Computed values

r²SCAN+D3(BJ) predicts that Zr3SSe3Te2 (space group P3m1, trigonal) has a lowest zone-center optical phonon frequency (negative if imaginary) of 19.27 cm⁻¹.